Calculated properties

SiOCH, modeled as methylated amorphous SiO2 with 2.8 Si-CH3 and 1.4 OH per nm², reaction O-[C3H9Si]* + Mn(iPr-amd)2 → O-Mn(iPr-amd)* + [C3H9Si]iPr-amd (Mn(iPr-amd)2 = bis(N,N'-diisopropylacetamidinato)manganese) at a full inhibitor layer of (dimethylamino)trimethylsilane (bound by SiMe3(NMe2) + H* → SiC3H9* + C2H7N; 0.7 per nm²), 1.45 nm² periodic slab model / optB88-vdW//r²SCAN+rVV10 (remark: not checked against measurements; one patch of a glass that a learned potential made; the slab may have a lower form) / transition-state energy (relative to the separated reactants): 0.80 eV / activation barrier (from the adsorbed state): 2.21 eV / reaction energy (from the separated reactants to the adsorbed products): -0.57 eV / reaction energy (from the separated reactants to the separated products): 1.03 eV
OH-terminated amorphous HfO2 (6.7 OH nm⁻²), reaction O-H* + HfCp(OMe)3 → O-Hf(C5H5)(OMe)2* + MeOH (HfCp(OMe)3 = (cyclopentadienyl)trimethoxohafnium) at a full inhibitor layer of acetic acid (bound by AcOH + OH* → C2H3O2* + H2O; 6.7 per nm²), less one molecule per cell,, 1.19 nm² surface unit cell, gas-phase pressure of 10 Pa / transition-state theory on rev-vdW-DF2//r²SCAN+rVV10 (remark: not checked against measurements; a spectator ligand has slipped on or left its metal; an unconfirmed saddle; one patch of a glass that a learned potential made; other bonds change too; with estimated vibrations) / Arrhenius activation energy of the reaction from the adsorbed state (250 °C): 0.79 eV / log10 of the rate constant of the reaction from the adsorbed state in s⁻¹ (250 °C): -0.6 / log10 of the reverse rate constant in s⁻¹ (250 °C): 10.0 / log10 of the reaction probability per collision (250 °C): -13.9
W(110) (clean surface), reaction C4H9S* + H2 → BuSH + H* at a full inhibitor layer of butanethiol (bound by BuSH → C4H9S* + ½ H2; 6.1 per nm²), 1.48 nm² surface unit cell, gas-phase pressure of 10 Pa / transition-state theory on optB88-vdW//r²SCAN+rVV10 (remark: r2SCAN+rVV10 missed its lab check on layers' densities and losses; a higher saddle may lie on the way; a lower path may exist) / log10 of the reverse rate constant in s⁻¹ (250 °C): 12.3 / log10 of the reaction probability per collision (250 °C): -19.6
Ru(10-10) (clean surface), inhibitor layer of aniline (bound by aniline → C6H6N* + ½ H2), 0.92 nm² periodic slab model / optB88-vdW//r²SCAN+rVV10 (remark: r2SCAN+rVV10 missed its lab check on layers' densities and losses; its electronic state is in doubt; this form may be reached only by further steps) / saturation coverage (until sites run out or further molecules gain over 2.0 eV less than the first): 3.3 molecules per nm²
bare TiN(100), tricarbonyl(cycloheptatriene)molybdenum adsorbed on a full inhibitor layer of trimethoxy(propyl)silane (bound by Si(nPr)(OMe)3 → SiC5H13O2* + CH3O*; 1.7 per nm²), less one molecule per cell,, 1.78 nm² cell / transition-state theory on rev-vdW-DF2//r²SCAN+rVV10 (remark: not checked against measurements; with estimated vibrations) / Arrhenius activation energy of molecular desorption (250 °C): 1.42 eV / log10 of the rate constant of molecular desorption in s⁻¹ (150 °C): 3.3 / log10 of the rate constant of molecular desorption in s⁻¹ (250 °C): 6.5 / log10 of the rate constant of molecular desorption in s⁻¹ (350 °C): 8.7
Cu(100) (clean surface), reaction Ru(EtCp)2 → C14H17Ru* + H* (by C-H scission; Ru(EtCp)2 = bis(ethylcyclopentadienyl)ruthenium) at a full inhibitor layer of aniline (bound by aniline → C6H6N* + ½ H2; 3.9 per nm²), less one molecule per cell,, 1.01 nm² surface unit cell, gas-phase pressure of 10 Pa / transition-state theory on rev-vdW-DF2//r²SCAN+rVV10 (remark: not checked against measurements; crowded by its periodic images; the inhibitors move aside, over an unknown barrier; with estimated vibrations) / Arrhenius activation energy of the reaction from the adsorbed state (250 °C): 1.32 eV / log10 of the rate constant of the reaction from the adsorbed state in s⁻¹ (250 °C): 0.9